Calculated properties

Calculations on pseudomorphic Ni/Pt(111) with rev-vdW-DF2 (remark: the same calculation in r2SCAN+rVV10 missed its lab check on wetting) yield a formation energy per atom of monolayer 1 relative to the unstrained bulk metal (negative = wetting) of 0.31 eV, an incremental formation energy per atom of layer 2 vs. unstrained bulk metal of 0.16 eV, an incremental formation energy per atom of layer 3 vs. unstrained bulk metal of 0.32 eV, a change in surface free energy from the first ML at 0 K, with the metal chemical potential set to the bulk metal of 0.73 J m⁻² and an energy of the substrate-capped first monolayer relative to the uncapped overlayer, per film atom of -0.56 eV.

With r²SCAN + dilute-defect thermodynamics, we obtain for Al_Zr in ZrAl in Cmcm (remark: not checked against measurements; uses lower magnetic states in which it wasn't relaxed) an effective formation energy at 300 °C in the stoichiometric crystal of 1.37 eV, an Arrhenius formation energy at 300 °C in Al-rich material (0.2 at.% excess Al) of 0.00 eV and an Arrhenius formation energy at 300 °C in Zr-rich material (0.2 at.% excess Zr) of 2.74 eV.